[r2SCAN+rVV10] a 5-atom Ni cluster on α-cristobalite SiO2(101) with 2.4 OSiMe3 and 2.4 OH per nm², lowest form found, unreacted with the surface (remark: this method missed its lab check; may include a change of the surface itself; an atom lies within the surface; includes the cost of raising sunken adatoms to the surface; rests on an intact structure that is metastable against reacting with the surface): binding energy per atom relative to isolated adatoms (positive = bound) = 1.10 eV, E_detach (one atom to an isolated adatom) = 1.47 eV
[r2SCAN meta-GGA] an O vacancy near the interface of amorphous SiO2 on β-Ga2O3(-201), 6.1 Å into the β-Ga2O3 from interface 1, total charge +1, reaction: H in the O vacancy → the vacancy + H on a nearby anion (remark: one path at one site in one model; only H's modes are counted; not checked against measurements): zero-point energy contribution to the forward reaction barrier for hydrogen (¹H) = -0.049 eV, ZPE correction to the forward barrier (D) = -0.035 eV, zero-point correction to the reverse barrier with hydrogen = -0.161 eV, zero-point energy correction to the reverse barrier for deuterium = -0.114 eV, zero-point vibrational energy (ZPVE) correction to the energy of reaction, with H = 0.111 eV, zero-point energy correction to the reaction energy, with deuterium = 0.079 eV
[rev-vdW-DF2] bare GaN(10-10) surface, band of the symmetric Mo-N stretch of N bonded to three Ga and Mo (mixed with the Ga-N stretch of N bonded to three Ga and Mo; one mode per cell) at the reacting site after the step MoO2Cl2 → MoO2Cl* + Cl*, computational cell 1.0 nm² in area (remark: not checked against measurements; the product may have lower forms): infrared band strength per cell for out-of-plane polarisation = 23 km/mol
[rev-vdW-DF2//r2SCAN+rVV10] (2×2) reconstruction of clean InAs(111)B, reaction Ga(C2H5)3(g) → Ga(C2H5)2* + C2H5* (dissociative adsorption) at two atoms of one trimer (bare As and bare As), slab model with a 1.92 nm² lateral cell (remark: not checked against measurements; other bonds change too): reaction energy ΔE, separated reactants → product = -0.16 eV
[ωB97M-V/SMD//B3LYP-D4] the second transition state in the aqueous cleavage of the Si-N bond of Si(NH2)2(OH)-NHSiH3 (a cluster model of silicon nitride) by H3PO4, 2 further explicit waters, etchant at 1 mol/L, associative path; at this point: Si-O forms: Wiberg index of the scissile Si–N bond to the leaving group = 0.70, IAO-derived charge of the silicon center = 1.76 e, IAO atomic charge on the departing N atom = -1.21 e, Si-O WBO (bond being formed) = 0.23
[PBEsol (partly with r2SCAN force constants) + T-matrix and Boltzmann transport] 4H-SiC, interstitial Cl, 4H polytype, +1 charge state, defect concentration 1×10²⁰ cm⁻³, free-carrier scattering neglected, directionally averaged (remark: the same calculation in r2SCAN missed its lab check on dopants that give free carriers; the defect's scattering is probably a little low): k_L (T = 200 K) = 350 W m⁻¹ K⁻¹, k_L (T = 400 K) = 142 W m⁻¹ K⁻¹, k_L (T = 600 K) = 95.7 W m⁻¹ K⁻¹
[G0W0@ωB97X-D3(BJ)//ωB97X-D3(BJ)] gaseous Ta(SiH3)F4, name: tetrafluoro(silyl)tantalum (remark: not checked against measurements): IE of occupied level 1, numbered from the top with degenerate levels merged = 10.6 eV, IE of occupied level 2, numbered from the top with degenerate levels merged = 13.0 eV, IE of occupied level 3, numbered from the top with degenerate levels merged = 13.1 eV, IE of occupied level 4, numbered from the top with degenerate levels merged = 15.0 eV, IE of occupied level 5, numbered from the top with degenerate levels merged = 15.3 eV, IE of occupied level 6, numbered from the top with degenerate levels merged = 15.5 eV
[optB88-vdW//rev-vdW-DF2] Rh(100) with adsorbed cyclo-C(CH3)CH2CH2CH2CH2 (remark: the same calculation in rev-vdW-DF2 missed its lab check): ΔE_f [CH4(g)/H2(g) reference] = 3.70 eV
[harmonic transition-state theory on rev-vdW-DF2] reaction AlH2(Me-amd)* → AlH(Me-amd)* + H* on Al-terminated Ni2Al3(10-11), Me-amd: N,N'-dimethylacetamidinate (remark: this method missed its lab check on barriers): decadic logarithm of the forward rate coefficient in s⁻¹ at 200 °C = 6.8, decadic logarithm of the forward rate coefficient in s⁻¹ at 300 °C = 8.0, decadic logarithm of the forward rate coefficient in s⁻¹ at 400 °C = 8.9, log10 of the backward rate constant in site⁻¹ s⁻¹ at 300 °C and unit coverages = 7.3, log10 of the reactive sticking probability at 300 °C = 0.0
[HSE06 on r2SCAN geometries] amorphous ternary oxide containing gallium and zinc in a mole ratio of 2 to 1, Ga atom (bonded to 4 O; to 5 O without the defect; 2.45 Å from the defect) at an O vacancy (charge +2; the missing O was bonded to 3 Ga and 1 Zn; nearest metals Ga at 2.4 Å, Ga at 2.4 Å, Ga at 2.5 Å, Zn at 2.7 Å and Zn at 3.0 Å) (remark: such values missed their lab check; a learned potential made the glass; includes a lasting rearrangement of the glass): C_Q(⁷¹Ga) = 15.5 MHz
[r2SCAN meta-GGA] amorphous 5:1:6 indium-gallium-zinc oxide, Zn atom (bonded to 4 O; 3.24 Å from the defect) at an O vacancy (charge 0; the missing O was bonded to 1 In and 2 Zn; nearest metals In at 1.3 Å, Zn at 1.7 Å, Zn at 2.7 Å, Zn at 2.8 Å and Zn at 3.2 Å) (remark: such values missed their lab check; a learned potential made the glass; includes a lasting rearrangement of the glass; the sign means little, as η is near 1): ⁶⁷Zn quadrupole coupling C_Q (eQV_zz/h) = 37.5 MHz, electric field gradient asymmetry parameter = 0.94
[HSE06 on r2SCAN geometries] 2H-CdSe (P6₃mc) doped with Br at 6.25% of the Se sites (1.1×10²¹ Br per cm³), periodic dopant array, charge state q = 0, cell fixed to the undoped r2SCAN+rVV10 lattice, no SOC (remark: this method missed its lab check): Fermi level relative to the valence band maximum = 2.966 eV, blue shift of the absorption edge = 1.472 eV, optical effective mass of electrons m*_opt = 0.439 m_0, unscreened plasma frequency = 1.86 eV
[ωB97M-V/SMD//B3LYP-D4] first intermediate in the aqueous cleavage of the Hf-N bond of HfF3-NH2 (a cluster model of the oxidised surface of a nitride of Hf) by HF2⁻, 3 further explicit waters, etchant at 1 mol/L, a path on which the metal first binds the new group; at this point: with the bond whole and a new group other than water on the metal: Wiberg index of the scissile Hf–N bond to the leaving group = 0.35, IAO-derived charge of the hafnium center = 1.88 e, IAO atomic charge on the departing N atom = -0.81 e, Wiberg bond order of the new Hf–O bond = 0.49
[HSE06 hybrid DFT] InP, Si–vacancy complex (Si_{In}–V_{P}), charge +1, spin 1/2, about Cs symmetry, nucleus: P with 4 In at 2.54 to 2.59 Å, 6.62 Å from the atom with the most spin, mean of 2 alike (remark: the isotropic part lacks core polarization): isotropic ³¹P hyperfine coupling constant = 47.7 MHz, ³¹P dipolar HFC A_dip (A∥ = A_iso + 2A_dip) = 5.45 MHz
[optB88-vdW//rev-vdW-DF2] SiH2I2 adsorbed on the mixed cobalt/silicon-terminated (100) face of CoSi already covered with 4.3 PF3 species per square nanometer, slab area 1.17 × 10⁻¹⁴ cm² per cell (remark: the same calculation in rev-vdW-DF2 missed its lab check on clean surfaces; an adsorbate has partly split; an adsorbed state may be short-lived; it may split as it lands; it binds differently on the clean surface): weakening of adsorption relative to the clean surface (positive if weaker) = 1.33 eV
[PBEsol on HSE06 geometries] HfZrO4 [Pc], Ta on Hf's site next to Y on Hf's site, polar orthorhombic phase, Hf and Zr in alternate (001) planes, charge +1, spin 1/2, about C1 symmetry, nucleus: Ta with 7 O at 1.93 to 2.20 Å, part of the defect, 4.32 Å from the atom with the most spin (remark: a lower, rearranged state exists): net unpaired spin inside the atomic Voronoi polyhedron = 0.000 electrons